Computed values

HSE06 on r2SCAN geometries predicts that Mo interstitial at the 90° Shockley partial dislocation in silicon (Fd3̄m) (Burgers vector 1/6⟨112⟩, line along ⟨110⟩, glide plane (111), core structure: glide set, with the single-period reconstruction, one defect per 15.4 Å of line) (remark: not checked against measurements) has a ground-state charge of the core-segregated defect with EF at the middle of the band gap of 0.00 e, a lowest-formation-energy charge state in the bulk crystal, EF at midgap of 0.00 e, a Fermi level above the bulk VBM at which the defect at the core changes between charge states +1 and 0 of 0.19 eV and an ε(+1/0) − E_VBM in the bulk of 0.31 eV. HSE06 on r2SCAN geometries gives the P vacancy at the In-core 30° Shockley partial in indium(III) phosphide (F4̄3m) (Burgers vector 1/6⟨112⟩, line along ⟨110⟩, glide plane (111), core structure: glide set, with its core atoms paired along the line, one defect per 16.7 Å of line) (remark: not checked against measurements) a ground-state charge of the core-segregated defect, Fermi level 65% of the gap above the valence band edge of 1 e, a thermodynamically stable defect charge state in bulk, EF at 65% of the band gap above the VBM of 1 e, an ε(+3/+1) − E_VBM in the bulk of 0.28 eV and an ε(+1/-1) − E_VBM in the bulk of 1.07 eV. HSE06 on r2SCAN geometries predicts that substitutional N on the C site at the C-core 30° Shockley partial in silicon carbide (F4̄3m) (Burgers vector 1/6⟨112⟩, line along ⟨110⟩, glide plane (111), core structure: glide set, with its core atoms paired along the line, one defect per 12.3 Å of line) (remark: not checked against measurements) has a ground-state charge of the core-segregated defect with EF at the middle of the band gap of 0.00 e, a lowest-formation-energy charge state in the bulk crystal, EF at midgap of 1 e, a Fermi level above the bulk VBM at which the defect at the core changes between charge states +1 and 0 of 0.69 eV and a Fermi level above the bulk VBM at which the defect at the core changes between charge states 0 and -1 of 1.77 eV.